With r2SCAN on HSE06 geometries, we obtain for Mg replacing Sn (Mg(Sn)) in rutile tin dioxide (P4_2/mnm, no. 136) (charge 0, spin 1, about C2v symmetry, nucleus: Sn with 6 O at 2.05 to 2.08 Å, 4.82 Å from the atom with the most spin, mean of 4 alike) (remark: the isotropic part lacks core polarization) an a_iso(¹¹⁹Sn) of 11.8 MHz and a ¹¹⁹Sn dipolar hyperfine coupling T (A∥ = a_iso + 2T) of -0.25 MHz.